| compound | system | method | remark | q_IAO(O) in the ground state [e] |
|---|---|---|---|---|
| HfO2/nitrided SiO2/Si(001) | O atom (bonded to 2 Si at 1.65 to 1.69 Å with an angle of 153°; 2.8 Å from the defect's centre; 1.0 Å into the amorphous SiO2 from the Si/SiO2 interface at the channel's upper face) at a Si dangling bond (backed by three Si) (charge +1; 1.3 Å into the Si from the Si/SiO2 interface at the channel's upper face) in a stack | hybrid DFT (HSE06) | one small model of the interface | -0.89 |
| amorphous HfO2 film on amorphous In3GaZn2O8 | O atom (bonded to 1 Ga at 1.91 Å, 1 In at 2.16 Å and 1 Hf at 2.27 Å; 2.9 Å from the defect's centre; 2.1 Å into the amorphous In3GaZn2O8 from the interface) at N on O's site with added H (charge 0; 2.4 Å into the amorphous In3GaZn2O8 from the interface) in a stack | hybrid DFT (HSE06) | one small model of the interface; a lower structure may be missing | -0.85 |
| amorphous Al2O3 film on amorphous InGa3Zn2O8 | O atom (bonded to 4 Al at 1.80 to 2.07 Å; 4.6 Å into the amorphous Al2O3 from the interface) in a stack | hybrid DFT (HSE06) | one small model of the interface | -0.87 |
| amorphous ZrO2 on amorphous Al2O3 | O atom (bonded to 2 Al at 1.84 to 1.92 Å and 1 Zr at 2.10 Å; 2.2 Å from the defect's centre; 0.4 Å into the amorphous Al2O3 from the interface) at an O vacancy (charge +2; 0.6 Å into the amorphous ZrO2 from the interface) in a stack | hybrid DFT (HSE06) | one small model of the interface; includes a wider rearrangement of the stack | -0.84 |
| SiO2 on (1-100) 4H-SiC | O atom (bonded to 2 Si at 1.61 to 1.62 Å with an angle of 147°; 6.0 Å into the amorphous SiO2 from the interface) in a stack | hybrid DFT (HSE06) | one small model of the interface | -0.93 |
| amorphous Al2O3 film on amorphous InGaZn4O7 | O atom (bonded to 1 H at 0.96 Å and 2 Al at 1.79 to 1.81 Å; bonded to the added H; 4.3 Å into the amorphous Al2O3 from the interface) at an O vacancy with added 2 H (charge +2; 1.4 Å into the amorphous Al2O3 from the interface) in a stack | hybrid DFT (HSE06) | one small model of the interface; includes a wider rearrangement of the stack | -0.76 |
| amorphous Al2O3 on amorphous In3GaZn2O8 | O atom (bonded to 3 Al at 1.74 to 1.91 Å; 2.8 Å from the defect's centre; 3.2 Å into the amorphous Al2O3 from the interface) at an O vacancy with added N (charge 0; spin moment 1 μB; 5.3 Å into the amorphous Al2O3 from the interface) in a stack | hybrid DFT (HSE06) | one small model of the interface | -0.90 |
| amorphous HfO2 film on amorphous Al2O3 | O atom (bonded to 1 Al at 1.76 Å and 3 Hf at 1.98 to 2.77 Å; 2.2 Å from the defect's centre; 0.3 Å into the amorphous HfO2 from the interface) at an O vacancy (charge 0; 0.5 Å into the amorphous Al2O3 from the interface) in a stack | hybrid DFT (HSE06) | one small model of the interface | -0.81 |
| Si(001)–SiO2 interface model 3 | O atom (bonded to 2 Si at 1.60 Å with an angle of 156°; 2.9 Å from the defect's centre; 4.6 Å into the amorphous SiO2 from the interface) at an O dangling bond (backed by one Si) with F in place of the O (charge 0; 5.4 Å into the amorphous SiO2 from the interface) in a stack | hybrid DFT (HSE06) | one small model of the interface | -0.92 |
| amorphous Al2O3 on SnO(001) | O atom (bonded to 3 Al at 1.75 to 1.86 Å; 0.8 Å into the amorphous Al2O3 from the interface) in a stack | HSE06 on HSE06+D3(BJ) geometries | one small model of the interface | -0.92 |
| Al2O3 on (0001) 4H-SiC | O atom (bonded to 1 Si at 1.67 Å and 2 Al at 1.93 to 2.08 Å; 0.8 Å into the amorphous Al2O3 from the interface at the Si face (0001) of 4H-SiC) in a stack | hybrid DFT (HSE06) | one small model of the interface | -0.85 |
| monoclinic HfO2(001) on amorphous SiO2 | O atom (bonded to 1 Si at 1.59 Å and 1 Hf at 2.01 Å with an angle of 142°; 1.3 Å from the defect's centre; 0.4 Å into the amorphous SiO2 from the interface) at an O vacancy (charge +2; 0.2 Å into the monoclinic HfO2 from the interface) in a stack | hybrid DFT (HSE06) | one small model of the interface; includes a wider rearrangement of the stack; atoms move off their sites; the defect has rebonded away from its first site; not converged with the cell's size | -0.86 |